[EV93] C2HgN2 (space group I-42d): conduction-band effective mass = 1.53 m_0
[PET-OMat-S (machine-learned potential)] Cs2HAuBr6 (space group I4/mmm, no. 139): elastic stiffness coefficient c11 = 12.01 GPa, elastic stiffness coefficient c12 = 11.43 GPa, elastic stiffness coefficient c13 = 2.92 GPa, elastic stiffness coefficient c33 = 13.66 GPa, elastic stiffness coefficient c44 = -1.54 GPa
[BEEF-vdW] Ta5W3N6 (space group C2/m, no. 12): cell volume per atom = 11.6 Å³ per atom
[PET-OMat-S (machine-learned potential)] Cr7Ni (space group Im-3m, no. 229): K0 = 214 GPa
[HSE06] Ta3WTi2C6 (space group P-3m1, no. 164), +0.5% uniaxial strain along [11-20]: density of states N(E) averaged over approximately EF ± 0.4 eV = 0.259 states/eV per atom, E_strained − E_unstrained = 0.449 meV per atom, applied uniaxial stress (σ > 0 for tension) = 2.722 GPa
[r2SCAN+rVV10] Ge3Cl4Br2 (space group P-3m1, no. 164): formation energy = -0.82 eV per atom
[rSCAN] CaMnF6 (space group P312, no. 149): largest on-site spin moment = 2.506 Bohr magnetons
[PBEsol] CdMnSSe (space group Pmm2, no. 25), spins alternating (110) planes: density = 4.891 g/cc, avg. NN distance rNN = 2.457 angstrom